First-principles data

According to DFT-PBEsol, intermetallic Hf2Zr2Al3 (Cmmm, orthorhombic) has a density of states within about 0.4 eV of the Fermi level of 0.568 states/eV per atom.

At the DFT-HSE06 level, intermetallic YZnGa5 (P4/mmm, tetragonal) shows a density of states within about 0.4 eV of the Fermi level of 0.298 states/eV per atom.

At the DFT-r2SCAN level, the neutral Ca_Pt defect (12-fold site) in CaPt5Sb (calcium platinum antimonide) (P-1, triclinic) (42-atom cell) shows a density of states within about 0.4 eV of the Fermi level of 0.481 states/eV per atom.

According to DFT-HSE06, the neutral Zr_Y defect in Y4ZrN5 (yttrium zirconium nitride) (I4/m, tetragonal) (30-atom cell) has a density of states within about 0.4 eV of the Fermi level of 0.158 states/eV per atom.

At the HLE17 level, a neutral Pt vacancy (next to 4 Ga and 8 Pt) in TiPt6Ga (P4/mmm) (32-atom cell) shows a density of states within about 0.4 eV of the Fermi level of 0.522 states/eV per atom.

According to DFT-HSE06, the neutral Sb_Zr defect in HfZrSbAs (P-6m2, hexagonal) (32-atom cell) has a density of states within about 0.4 eV of the Fermi level of 0.271 states/eV per atom.

According to DFT-HSE06, the neutral Zn_Au defect (next to 1 Zn) in intermetallic Ba6PtAu2Zn (R3, rhombohedral) (30-atom cell) has a density of states within about 0.4 eV of the Fermi level of 0.704 states/eV per atom.

At the DFT-r2SCAN level, Cu substituting for Rh in Sc4Rh2CoZn (R-3m) (1 in 8) shows a density of states within about 0.4 eV of the Fermi level of 0.514 states/eV per atom.

At the r2SCAN-L level, the neutral V_Au defect in intermetallic Mg8AuAl2 (Immm, orthorhombic) (44-atom cell) shows a density of states within about 0.4 eV of the Fermi level of 0.360 states/eV per atom.

At the r2SCAN+SOC level, Hf3Ni4Ge2Si2 (C2/m, monoclinic) shows a density of states within about 0.4 eV of the Fermi level of 0.341 states/eV per atom.

At the DFT-HSE06 level, the Sc_Y defect in double perovskite Ba2YMoO6 (1 in 4) shows a density of states within about 0.4 eV of the Fermi level of 0.323 states/eV per atom.

According to DFT-HSE06, intermetallic NbRhCo2 (P4/mmm, tetragonal) has a density of states within about 0.4 eV of the Fermi level of 0.420 states/eV per atom.

At the DFT-r2SCAN level, Co substituting for Ni (next to 1 Ge, 3 Ni, 6 Ru and 4 Si) in Ru2Ni5Ge2Si2 (P3m1) (1 in 15) shows a density of states within about 0.4 eV of the Fermi level of 0.607 states/eV per atom.

At the DFT (LDA) level, the Sb_W defect (site 2 of 4) in W2STe3 (Pm, monoclinic) (12.5% Sb) shows a density of states within about 0.4 eV of the Fermi level of 0.374 states/eV per atom.

At the DFT-PBEsol level, the In_Sn defect in intermetallic BaAu2Sn (P63/mmc, hexagonal) (1 in 8) shows a density of states within about 0.4 eV of the Fermi level of 0.505 states/eV per atom.

According to rev-vdW-DF2, intermetallic Pd5Sn2 (C2/c, monoclinic) has a density of states within about 0.4 eV of the Fermi level of 0.388 states/eV per atom.

According to WC, intermetallic La2Pd3InSn4 (P-4m2, tetragonal) has a density of states within about 0.4 eV of the Fermi level of 0.408 states/eV per atom.

According to DFT-r2SCAN, Y3LuSi4 (yttrium lutetium silicide) (Cm, monoclinic) has a density of states within about 0.4 eV of the Fermi level of 0.475 states/eV per atom, a shear modulus (Hill average) of 70.94 GPa, a Young's modulus (Hill average) of 170.4 GPa, an energy of mixing from YSi and LuSi in the Cmcm structure of 7.188 meV/atom, a Poisson's ratio (Hill average) of 0.201 and a longitudinal speed of sound in a polycrystal of 5.922 km/s.

At the DFT-r2SCAN level, the Y_Nb defect (5-fold site) in γ-Nb4N3 (I4/mmm, tetragonal) (1 in 20) shows a density of states within about 0.4 eV of the Fermi level of 0.393 states/eV per atom.

According to DFT-r2SCAN, TiSbSe (Immm, orthorhombic) has a density of states within about 0.4 eV of the Fermi level of 0.288 states/eV per atom.

According to DFT-HSE06, Sn substituting for Zr in Zr2Ti2VN5 (R-3m) (1 in 8) (remark: doubtful: the cell isn't fully relaxed) has a density of states within about 0.4 eV of the Fermi level of 0.276 states/eV per atom.

According to DFT-PBEsol, intermetallic V6Cr7 (R-3m, rhombohedral) has a density of states within about 0.4 eV of the Fermi level of 1.071 states/eV per atom.

At the DFT-PBEsol level, a neutral Al vacancy (10-fold site) in Ag2Cu3Al8 (Cmmm) (26-atom cell) shows a density of states within about 0.4 eV of the Fermi level of 0.276 states/eV per atom.

At the DFT-r2SCAN level, D022 VAl3 shows a density of states within about 0.4 eV of the Fermi level of 0.246 states/eV per atom.

At the DFT-PBEsol level, intermetallic Pt7In (Fm-3m, cubic) shows a density of states within about 0.4 eV of the Fermi level of 1.146 states/eV per atom.

At the DFT (LDA) level, IrGaO4 (iridium gallium oxide) (I41md, tetragonal) shows a density of states within about 0.4 eV of the Fermi level of 0.379 states/eV per atom.

According to DFT-r2SCAN, the neutral Ge_i defect in Co3NiGe8 (cobalt nickel germanide) (C2, monoclinic) (36-atom cell) has a density of states within about 0.4 eV of the Fermi level of 0.313 states/eV per atom.

According to DFT (LDA), the neutral V_Hf defect (next to 6 Te) in Hf2TaSe3Te3 (P3m1, trigonal) (36-atom cell) has a density of states within about 0.4 eV of the Fermi level of 0.475 states/eV per atom.

According to DFT (LDA), Sc4AsSb3 (Cmmm) has a density of states within about 0.4 eV of the Fermi level of 0.215 states/eV per atom.

At the WC level, the neutral Al_Y defect in intermetallic YSc2Al (P4/mmm, tetragonal) (32-atom cell) shows a density of states within about 0.4 eV of the Fermi level of 1.231 states/eV per atom.

According to rev-vdW-DF2, the Pt_In defect in D022 Pd3In (1 in 8) has a density of states within about 0.4 eV of the Fermi level of 0.798 states/eV per atom.

According to DFT-HSE06, SrLa3MgIn3 (R3m) has a density of states within about 0.4 eV of the Fermi level of 0.521 states/eV per atom.